First-principles data

CaNiPdAl5 in Imm2 was studied in r2SCAN, where its Im ε_inter at ħω = 0.5 eV equals 60, its Im ε_inter at ħω = 0.75 eV equals 41, its Im ε_inter at ħω = 1 eV equals 39, its Im ε_inter at ħω = 1.25 eV equals 29, its Im ε_inter at ħω = 1.5 eV equals 18 and its Im ε_inter at ħω = 2 eV equals 18.
YScIn in I4mm was studied in r2SCAN, where its Im ε_inter at ħω = 3 eV equals 13 and its Im ε_inter at ħω = 5 eV equals 6.0.
La6Ag5 in Immm was studied in r2SCAN, where its Im ε_inter at ħω = 0.5 eV equals 74, its Im ε_inter at ħω = 0.75 eV equals 32, its Im ε_inter at ħω = 1 eV equals 20, its Im ε_inter at ħω = 1.25 eV equals 18, its Im ε_inter at ħω = 1.5 eV equals 18 and its Im ε_inter at ħω = 2 eV equals 12.
LaZnGe in P-6m2 was studied in r2SCAN, where its Im ε_inter at ħω = 3 eV equals 15 and its Im ε_inter at ħω = 5 eV equals 9.6.
Hf2Mn in P-3m1 was studied in r2SCAN, where its Im ε_inter at ħω = 0.5 eV equals 88, its Im ε_inter at ħω = 0.75 eV equals 78, its Im ε_inter at ħω = 1 eV equals 48, its Im ε_inter at ħω = 1.25 eV equals 34, its Im ε_inter at ħω = 1.5 eV equals 32 and its Im ε_inter at ħω = 2 eV equals 20.
CrMnPd4Ga2 in P4/mmm was studied in r2SCAN, where its Im ε_inter at ħω = 0.5 eV equals 46, its Im ε_inter at ħω = 0.75 eV equals 38, its Im ε_inter at ħω = 1 eV equals 32, its Im ε_inter at ħω = 1.25 eV equals 31, its Im ε_inter at ħω = 1.5 eV equals 25 and its Im ε_inter at ħω = 2 eV equals 23.
Within r2SCAN, Mo2RhIr5 in Amm2 is found to have an Im ε_inter at ħω = 0.5 eV of 67, an Im ε_inter at ħω = 0.75 eV of 63, an Im ε_inter at ħω = 1 eV of 47, an Im ε_inter at ħω = 1.25 eV of 42, an Im ε_inter at ħω = 1.5 eV of 38 and an Im ε_inter at ħω = 2 eV of 43.
Within r2SCAN, Ti2Pt3Cu4 in C2/m is found to have an Im ε_inter at ħω = 0.5 eV of 38, an Im ε_inter at ħω = 0.75 eV of 30, an Im ε_inter at ħω = 1 eV of 25, an Im ε_inter at ħω = 1.25 eV of 23, an Im ε_inter at ħω = 1.5 eV of 24 and an Im ε_inter at ħω = 2 eV of 32.
Y6C2O3N in C2/m was studied in r2SCAN, where its Im ε_inter at ħω = 3 eV equals 4.0 and its Im ε_inter at ħω = 5 eV equals 3.2.
Within r2SCAN, Nb4NiAs in P4/mcc is found to have an Im ε_inter at ħω = 0.5 eV of 78, an Im ε_inter at ħω = 0.75 eV of 53, an Im ε_inter at ħω = 1 eV of 45, an Im ε_inter at ħω = 1.25 eV of 44, an Im ε_inter at ħω = 1.5 eV of 45 and an Im ε_inter at ħω = 2 eV of 31.
Within r2SCAN, AuZnAl in F-43m is found to have an Im ε_inter at ħω = 0.5 eV of 37, an Im ε_inter at ħω = 0.75 eV of 32, an Im ε_inter at ħω = 1 eV of 26, an Im ε_inter at ħω = 1.25 eV of 19, an Im ε_inter at ħω = 1.5 eV of 9.5 and an Im ε_inter at ħω = 2 eV of 3.6.
Zr2Nb2Pt in I4/mmm was studied in r2SCAN, where its Im ε_inter at ħω = 0.5 eV equals 88, its Im ε_inter at ħω = 0.75 eV equals 57, its Im ε_inter at ħω = 1 eV equals 57, its Im ε_inter at ħω = 1.25 eV equals 36, its Im ε_inter at ħω = 1.5 eV equals 30 and its Im ε_inter at ħω = 2 eV equals 28.